Calculated properties

trigonal Al3AsSb2 (P3m1), under uniaxial strain of +1.5% in the [0001] direction / PBEsol / mean transverse strain -0.328 %
shandite-type Ni3Sn2S2 (R-3m), under uniaxial strain of -1.2% in the [0001] direction / PBEsol / mean transverse strain 0.432 %
tetragonal ZrO2 (P42/nmc), under uniaxial strain of +2% in the [110] direction / PBEsol / mean transverse strain -0.370 %
tetragonal GaAlN2 (P4/mmm), under uniaxial strain of -1% in the [001] direction / PBEsol / mean transverse strain 0.315 %
rhombohedral GaBP2 (R3m), under uniaxial strain of +3% in the [11-20] direction / PBEsol / mean transverse strain -0.548 %
wurtzite AlN (P63mc), under uniaxial strain of +0.75% in the [11-20] direction / PBEsol / mean transverse strain -0.194 %
MgZnO2 (R3m), +0.75% uniaxial strain along [11-20] / PBEsol / mean transverse strain -0.272 %
D022 TiAl3 (I4/mmm), under uniaxial strain of +1.6% in the [001] direction / PBEsol / mean transverse strain -0.228 %
Pt2Al3 (P-3m1), +1% uniaxial strain along [0001] / PBEsol / mean transverse strain -0.265 %
γ-TiAl (P4/mmm), under uniaxial strain of +2% in the [110] direction / PBEsol / mean transverse strain -0.637 %
tetragonal ScAlN2 (P4/mmm), under uniaxial strain of -1% in the [110] direction / PBEsol / mean transverse strain 0.242 %
rhombohedral Al4C3, under uniaxial strain of +2.4% in the [0001] direction / PBEsol / mean transverse strain -0.274 %
β-Li3N (P63/mmc), under uniaxial strain of +3% in the [1-100] direction / PBEsol / mean transverse strain -0.697 %
hexagonal ZnS, under uniaxial strain of +2.4% in the [0001] direction / PBEsol / mean transverse strain -0.567 %
trigonal CaZn2P2 (P-3m1), under uniaxial strain of -3% in the [0001] direction / PBEsol / mean transverse strain 0.582 %
hcp Ag, under uniaxial strain of +1% in the [1-100] direction / PBEsol / mean transverse strain -0.356 %